r2SCAN with HSE06's shift gives non-crystalline 53.3HfO$_{2}$–28.4TiO$_{2}$–13.6Y$_{2}$O$_{3}$–4.7Al$_{2}$O$_{3}$ (mol%) (remark: a learned potential made the glass) a calculated Tauc band gap of 4.40 eV and an index of refraction (n) for 633 nm light of 2.102.
r2SCAN with HSE06's shift predicts that non-crystalline 67SiO$_{2}$–13.6Al$_{2}$O$_{3}$–19.3BaO (mol%) (remark: a learned potential made the glass) has a calculated Tauc band gap of 6.60 eV and an index of refraction (n) for 633 nm light of 1.569.
r2SCAN with HSE06's shift predicts that non-crystalline Ge$_{27}$Sb$_{22}$Se$_{51}$ (remark: a learned potential made the glass; this method failed a lab check: Tauc gap, between like materials) has a calculated Tauc band gap of 0.982 eV.
r2SCAN with HSE06's shift gives amorphous Al62Zr21La17 oxide (remark: a learned potential made the glass) a calculated Tauc band gap of 5.63 eV and an index of refraction (n) for 633 nm light of 1.865.
r2SCAN with HSE06's shift predicts that non-crystalline 40.8Ta$_{2}$O$_{5}$–59.2TiO$_{2}$ (mol%) (remark: a learned potential made the glass) has a calculated Tauc band gap of 4.28 eV and an index of refraction (n) for 633 nm light of 2.222.
r2SCAN with HSE06's shift gives non-crystalline 28.2Nb$_{2}$O$_{5}$–48.7TiO$_{2}$–14.1WO$_{3}$–9SiO$_{2}$ (mol%) (remark: a learned potential made the glass) a calculated Tauc band gap of 4.07 eV and an index of refraction (n) for 633 nm light of 2.152.
r2SCAN with HSE06's shift gives non-crystalline Ge$_{28}$Ga$_{23}$Se$_{35}$Te$_{14}$ (remark: a learned potential made the glass; this method failed a lab check: Tauc gap, between like materials) a calculated Tauc band gap of 0.949 eV.
r2SCAN with HSE06's shift predicts that non-crystalline 40.8La$_{2}$O$_{3}$–59.2HfO$_{2}$ (mol%) (remark: a learned potential made the glass) has a calculated Tauc band gap of 5.28 eV and an index of refraction (n) for 633 nm light of 2.064.
r2SCAN with HSE06's shift predicts that non-crystalline 29Ta$_{2}$O$_{5}$–46.5ZrO$_{2}$–24.5TiO$_{2}$ (mol%) (remark: a learned potential made the glass) has a calculated Tauc band gap of 4.42 eV and an index of refraction (n) for 633 nm light of 2.194.
r2SCAN with HSE06's shift gives non-crystalline 44.7HfO$_{2}$–43.6ZrO$_{2}$–11.7Ta$_{2}$O$_{5}$ (mol%) (remark: a learned potential made the glass) a calculated Tauc band gap of 4.94 eV and an index of refraction (n) for 633 nm light of 2.144.
r2SCAN with HSE06's shift predicts that non-crystalline 21.8In$_{2}$O$_{3}$–19Ga$_{2}$O$_{3}$–38SiO$_{2}$–21.1GeO$_{2}$ (mol%) (remark: a learned potential made the glass) has a calculated Tauc band gap of 3.51 eV and an index of refraction (n) for 633 nm light of 1.815.
r2SCAN with HSE06's shift gives non-crystalline 69.2GeO$_{2}$–22.7ZrO$_{2}$–4.9Ta$_{2}$O$_{5}$–3.2Bi$_{2}$O$_{3}$ (mol%) (remark: a learned potential made the glass) a calculated Tauc band gap of 4.94 eV and an index of refraction (n) for 633 nm light of 1.841.